Computed values

| crystal | case | theory | remark | result |
|---|---|---|---|---|
| H/Si(100)-(2×1) with H-Si-Si-H dimers | etch step (*Si)2(*SiH)SiF + HF(g) + H2O(g) → (*Si)2SiF2 + *SiH2 + H2O(g) (HF breaking the Si-Si dimer bond, with H2O as the proton's relay; doped with As; As in place of a subsurface Si, two bonds from the site), in-plane cell area of 1.18 nm² | r2SCAN+rVV10 | a state is metallic, and so sensitive to the k-mesh; the saddle covers only part of the step | zero-point correction to the activation barrier (from the adsorbed state) -0.04 eV; zero-point correction to the transition-state energy (relative to the separated reactants) 0.12 eV |
| amorphous SiO2 with a surface OH concentration of 4.1 per nm² | reaction O-SiHMe2* + H2O → O-SiMe2(OH)* + H2 (co-reactant's ligand exchange; following O-H* + SiH2Me2 → O-SiHMe2* + H2; the grafted Si is bonded to one O of the surface), surface supercell of 1.45 nm² | r2SCAN+rVV10 | one patch of a glass that a learned potential made | zero-point correction to the activation barrier (from the adsorbed state) -0.09 eV; zero-point correction to the transition-state energy (relative to the separated reactants) 0.01 eV; zero-point correction to the adsorption energy before reaction 0.10 eV; zero-point correction to the reaction energy (from the separated reactants to the separated products) -0.11 eV |